DFT results

Crystal	Space group	Method	Result
Rb3AuHCl	P21/m	r2SCAN+rVV10	electron density of states mass 0.71 m_e; effective density of conduction states at 300 K 1.5e+19 per cm³; distance to the next conduction band 0.30 eV; hole mass 6.6 m_e; hole density of states mass 13 m_e; effective density of valence states at 300 K 1.2e+21 per cm³
H4 Pa2 Te3	C2/m	r²SCAN	electron density of states mass 17 m_e; effective density of conduction states at 300 K 1.7e+21 per cm³; distance to the next conduction band 0.01 eV; hole mass 1.1 m_e; hole density of states mass 2.9 m_e; effective density of valence states at 300 K 1.2e+20 per cm³
La2 Na3 Se6 Y1	C2/m	r2SCAN+rVV10	electron density of states mass 1.1 m_e; effective density of conduction states at 300 K 2.9e+19 per cm³; distance to the next conduction band 0.35 eV; hole mass 1.4 m_e; hole density of states mass 3.8 m_e; effective density of valence states at 300 K 1.9e+20 per cm³
C₈H₈N₂S	P1̄	r2SCAN+rVV10	electron density of states mass 3.0 m_e; effective density of conduction states at 300 K 1.3e+20 per cm³; distance to the next conduction band 0.32 eV; hole mass 4.4 m_e; hole density of states mass 5.8 m_e; effective density of valence states at 300 K 3.5e+20 per cm³
Ag1 Se4 Tl2 U1	P2/m	r2SCAN+rVV10	electron density of states mass 5.3 m_e; effective density of conduction states at 300 K 3e+20 per cm³; distance to the next conduction band of its spin 0.10 eV; hole mass 0.45 m_e; hole density of states mass 0.65 m_e; effective density of valence states at 300 K 1.3e+19 per cm³
Cs3 F2 H1	P3̄m1	r2SCAN+rVV10	electron density of states mass 0.57 m_e; effective density of conduction states at 300 K 1.1e+19 per cm³; distance to the next conduction band 0.77 eV; hole mass 16 m_e; hole density of states mass 16 m_e; effective density of valence states at 300 K 1.6e+21 per cm³
Cs3 Se6 Sm2 Tb1	C2/m	r2SCAN+rVV10	electron density of states mass 1.2 m_e; effective density of conduction states at 300 K 3.2e+19 per cm³; distance to the next conduction band 0.45 eV; hole mass 0.79 m_e; hole density of states mass 1.5 m_e; effective density of valence states at 300 K 4.5e+19 per cm³
At4 K2 Pd1	P4/mmm	r2SCAN+rVV10	electron density of states mass 0.68 m_e; effective density of conduction states at 300 K 1.4e+19 per cm³; distance to the next conduction band 4.01 eV; hole mass 0.61 m_e; hole density of states mass 0.86 m_e; effective density of valence states at 300 K 2e+19 per cm³
K3SbO3	P213	r²SCAN	electron density of states mass 5.1 m_e; effective density of conduction states at 300 K 2.9e+20 per cm³; distance to the next conduction band 0.00 eV; hole mass 17 m_e; hole density of states mass 28 m_e; effective density of valence states at 300 K 3.8e+21 per cm³
GaGeSbSe	P3m1	r2SCAN+rVV10	electron density of states mass 0.18 m_e; effective density of conduction states at 300 K 2e+18 per cm³; distance to the next conduction band 1.36 eV; hole mass 0.28 m_e; hole density of states mass 0.99 m_e; effective density of valence states at 300 K 2.5e+19 per cm³
C₁₆H₁₄CdN₆S₄	P1̄	r2SCAN+rVV10	electron density of states mass 8.7 m_e; effective density of conduction states at 300 K 6.4e+20 per cm³; distance to the next conduction band 0.24 eV; hole mass 10 m_e; hole density of states mass 8.1 m_e; effective density of valence states at 300 K 5.7e+20 per cm³
C1 Hf1 Li1 O7 P1	Pmn2₁	r²SCAN	electron density of states mass 11 m_e; effective density of conduction states at 300 K 9.6e+20 per cm³; distance to the next conduction band 0.00 eV; hole mass 17 m_e; hole density of states mass 12 m_e; effective density of valence states at 300 K 1.1e+21 per cm³
Ca2 H6 Os1	Fm3̄m	r²SCAN	electron density of states mass 1.6 m_e; effective density of conduction states at 300 K 4.8e+19 per cm³; distance to the next conduction band 0.91 eV; hole mass 8.3 m_e; hole density of states mass 29 m_e; effective density of valence states at 300 K 3.9e+21 per cm³
4H-PbI₂	P6₃mc	r2SCAN+rVV10	electron density of states mass 0.49 m_e; effective density of conduction states at 300 K 8.7e+18 per cm³; distance to the next conduction band 0.00 eV; hole mass 1.1 m_e; hole density of states mass 1.0 m_e; effective density of valence states at 300 K 2.7e+19 per cm³
B20 RuGe	P213	r²SCAN	electron density of states mass 18 m_e; effective density of conduction states at 300 K 2e+21 per cm³; distance to the next conduction band 0.00 eV; hole mass 2.0 m_e; hole density of states mass 5.8 m_e; effective density of valence states at 300 K 3.5e+20 per cm³
As1 Au1 Si1	C2	r²SCAN	electron density of states mass 1.4 m_e; effective density of conduction states at 300 K 4e+19 per cm³; distance to the next conduction band 0.83 eV; hole mass 0.23 m_e; hole density of states mass 0.69 m_e; effective density of valence states at 300 K 1.4e+19 per cm³